We ran PBE+D3(BJ) on LuNbS6 (Pm, monoclinic) and found that its lattice constant a is 5.053 Å, its lattice constant b is 3.474 Å, its lattice constant c is 9.008 Å, its density is 4.865 g/cm³, its mean distance to the nearest neighbour is 2.313 Å and its β of the conventional cell is 96.65 °.
We ran PBE on a neutral Sb vacancy (next to 1 Ga and 3 In) in In2GaAlSb4 (R3m) (32-atom cell) and found that its mean outward shift of the defect site's first shell of neighbours is -0.140 Å and its largest shift of a host atom is 0.451 Å.
We ran rev-vdW-DF2 on an ultrathin sheet of W2MoReS8 (Pm, monoclinic) (2-layer stack) and found that its cleavage energy is 0.52 J/m².
When neutral V_Y in Y2Al3N5 (R-3m, rhombohedral) (calculated in a cell of 40 atoms) is calculated with PBEsol, the mean outward shift of the defect site's first shell of neighbours is 0.083 Å and the largest shift of a host atom is 0.116 Å.